crystal	space group	method	remark	highest-frequency Γ mode without LO–TO splitting [1/cm]
ScIr2In	P4/mmm	PET-OMat-S (machine-learned potential)	without LO-TO splitting	236